DFT results

With PBEsol, we obtain for a cubic LiMg₂Ga(110) slab (Fm-3m) (film thickness 4.6 Å) (remark: doubtful: it includes the strain energy of another functional's geometry) a surface energy of 0.79 J m-2. Calculations on O substituting for F in cubic SrF2 (Fm-3m) (1 in 16) with LDA yield a total magnetic moment per cell of 1 μ_B and a largest on-site spin moment of 0.887 μ_B. Calculations on an orthorhombic InGaAlSb₃(100) slab (Imm2) (film thickness 4.4 Å) with HSE06 yield a theoretical Eg (direct) of 1.516 eV. With SevenNet-0 (machine-learned potential), we obtain for tetragonal CoRuAl₂ (P4/mmm) an E_form of -0.68 eV/atom. Calculations on neutral interstitial hydrogen (Hᵢ) in face-centered cubic Au (27 atoms/cell) with PBE (remark: doubtful) yield an average DOS within approximately ±0.4 eV of the Fermi level of 0.293 states/eV per atom. Calculations on a two-dimensional crystal of monoclinic WMoS₂Se₂ (Cm) (1-layer) with LDA (remark: doubtful: it includes the strain energy of another functional's geometry) yield an E_form of -0.81 eV/atom. Calculations on Ta7NbC8 (C2/m) with PBE yield an average DOS within approximately ±0.4 eV of the Fermi level of 0.321 states/eV per atom. With PET-OMAD-S (machine-learned potential), we obtain for Hf2Zr2Si4Se3S (I4mm) an E_form of -1.17 eV/atom.